## Cr2GaC MAX phase (P63/mmc)
rMS-RPBEl results
density of states within about 0.4 eV of the Fermi level: 0.780 states/eV per atom

## CoS2Cl2 (C2/m)
GGA-PBEsol results
computed widest gap near the Fermi level: 0.408 eV
computed gap between filled and empty levels: 0.408 eV

## NiDySi2 (Cmcm)
GGA-PBEsol results
remark: not the ground state
volume: 15.8 Å³ per atom

## SiGeS2Se2 (P2_1)
rev-vdW-DF2 results
energy of formation: -0.43 eV per atom

## NdTe, (001) slab, roughly 10 Å in thickness, outermost Nd sites occupied by La
PBEsol+SOC results
work function: 2.76 eV

## IrTiSi (P31m), W(Ti), 1/9 substitution
rev-vdW-DF2 results
density of states within about 0.4 eV of the Fermi level: 0.649 states/eV per atom

## In5GaP5As (Pmm2), neutral P vacancy (site 1 of 5), 24-atom cell
GGA-PBEsol results
remark: doubtful
net spin moment of the cell: 0.481 μB
largest spin moment on one atom: 0.057 μB

## PuSrO4 (R-3m), (11-20) facet, 3.9 Å thin film
GGA-PBEsol results
surface energy: 0.55 J/m²

## Zn3Ca2 (Immm)
r²SCAN results
density of states within about 0.4 eV of the Fermi level: 0.522 states/eV per atom

## ZnCuHf (P-62m), (10-10) facet, 11.7 Å thin film
r²SCAN+SOC results
density of states within about 0.2 eV of the Fermi level: 0.753 states/eV per atom

## TaTlRa2O6 (Fm-3m)
HSE results
energy of formation: -2.40 eV per atom

## Mo3WNb (I4mm), (100) facet, 11.1 Å thin film
vdW-DF2 results
density of states within about 0.2 eV of the Fermi level: 0.948 states/eV per atom

## ZrBa2Li2S5 (C2/m), Pt(Li), 1/6 substitution
GGA-PBEsol results
substitution energy: 2.78 eV

## Ir4P3N5 (P1)
N12 results
remark: doubtful: the gap is so narrow that the bands may be inverted
mean electron mass: 1.71 electron masses

## InSe2 (C2/m)
HSE06+D3 results
mean spacing of the layers: 11.09 Å

## AlCoBe4 (F-43m), Ni(Co), 1/8 substitution
r²SCAN+rVV10 results
net spin moment of the cell: 0.997 μB
largest spin moment on one atom: 0.161 μB